Calculated properties

crystal & symmetry & system & theory & remark & result \\
\hline
TiSe2 & - & sheet, two layers, turned 180°, Se over Ti & MS2 & - & work function φ 5.4 eV \\
lead bromide chloride & Cmmm & 1 + 1 superlattice & LDA (VWN) & - & calculated energy gap 2.5 eV \\
Bi2SeTe2 & - & 2D form & revPBE+D3(BJ) & doubtful & ionisation energy 5.6 eV \\
HfSn3S8 & Cm & - & optB88-vdW & - & enthalpy of formation -0.8 eV per atom \\
TaSTe & - & 2D form, two layers, parallel, S over S & PBE+D3(BJ) & doubtful & work function φ 4.2 eV \\
Ni4Co & I4/m & - & MEAM (force field) & - & G_Hill 92.54 GPa; E_Hill 239.6 GPa; C11 296.9 GPa; C12 131.6 GPa; C13 155.0 GPa; C33 269.9 GPa \\
A15 V3Ni & - & - & PBE & doubtful: it includes the strain energy of another functional's geometry & enthalpy of formation -0.1 eV per atom \\
NaAgTe & P4/nmm & - & PBEsol & - & volume 25 Å³ per atom \\
tantalum(IV) selenide & - & 2D form, two layers, turned 180°, Se over Se & PBE+D3(BJ) & - & work function φ 5.4 eV \\
Fe2PtB3 & Cmcm & - & PBE & not the ground state & highest spin magnetic moment among all atomic sites 0.708 μ_B \\
TiMo2RuCN & Pmm2 & 2 + 2 superlattice & rev-vdW-DF2 & - & calculated energy gap 0.0 eV \\
MoWSi4 & P4/mmm & 1 + 1 superlattice & PET-OMAD-S (machine-learned potential) & - & enthalpy of formation -0.5 eV per atom \\